Computed values

PBEsol predicts that the point defect As$_{\mathrm{Bi}}$ in Pd$_3$Bi$_3$Sb (R$\bar{3}$) (substitution level 1/12) has a substitution energy of 0.27 eV.
WC gives a thin film exposing the (010) face of CaAuZn$_2$ (thickness ≈ 10 Å, indices referred to the ordered cell, Li substituted for the outermost Ca) a work function of 3.05 eV.
HSE06 gives a vanadium dopant on a Ti site in D022 titanium trialuminide (I4/mmm) (substitution level 1/9) a density of states within about 0.4 eV of the Fermi level of 0.325 states/eV per atom.
MS1 predicts that the point defect Sn$_{\mathrm{Ga}}$ in Ti$_2$GaC MAX phase (P6$_3$/mmc) (substitution level 1/8) (remark: doubtful: it includes the strain energy of another functional's geometry) has a substitution energy of -0.24 eV.
PBEsol gives Zr substituting for Hf (site 2 of 2) in SrHf3As4 (P63/mmc) (1 in 18) a substitution energy of -0.30 eV.
LDA gives Ir substituting for Al in wurtzite AlN (P63mc) (1 in 24) a net spin moment of the cell of 2 μB.
vdW-DF gives Sc$_3$Ga$_3$Al$_2$N$_8$ (P$\bar{4}$) a calculated widest gap near the Fermi level of 3.030 eV and a calculated gap between filled and empty levels of 3.030 eV.
r2SCAN predicts that CoCuSnBi (P3m1) has a density of states within about 0.4 eV of the Fermi level of 0.596 states/eV per atom.
HSE06 gives the neutral point defect V$_{\mathrm{Ge}}$ in half-Heusler NbIrGe (48-atom supercell) a calculated widest gap near the Fermi level of 0.415 eV, a net spin moment of the cell of 2 μB and a largest spin moment on one atom of 0.155 μB.
PBEsol predicts that the neutral point defect Ti$_{\mathrm{i}}$ in Cs$_2$NaTiF$_6$ (Fm$\bar{3}$m) (30-atom supercell) has a spin polarisation near the Fermi level of 63.64 % and a largest spin moment on one atom of 0.786 μB.
r2SCAN gives Sr$_2$Mg$_4$SnGe$_3$ (C222) (remark: doubtful) a density of states within about 0.4 eV of the Fermi level of 0.178 states/eV per atom.
r2SCAN predicts that Mg$_2$AlGa$_3$O$_8$ (R$\bar{3}$m) has a mean electron mass of 0.32 electron masses.
PBEsol predicts that the ScTiCu$_4$Al$_2$(1 1 0) surface (I4$_1$/amd) (d$_{slab}$ = 8.6 Å) has a work function of 4.21 eV.
HSE06 predicts that the Mg$_5$CdS$_6$(0 1 0) surface (C2/m) (d$_{slab}$ = 16.6 Å) has a mean distance to the nearest neighbour of 2.532 Å, a distance between the film's outermost nuclei of 15.03 Å and a shortest distance between two atoms of 2.442 Å.
MS0 gives a thin film exposing the (100) face of CaIrP (around 8 Å in thickness, indices relative to the ordered structure's axes) a density of states within about 0.2 eV of the Fermi level of 0.426 states/eV per atom.
PET-OMat-S (machine-learned potential) gives an ultrathin sheet of ZrSe$_2$ (zirconium(IV) selenide) (R$\bar{3}$m) (1 ML) (remark: doubtful: it includes the strain energy of another functional's geometry) an energy of formation of -1.35 eV per atom.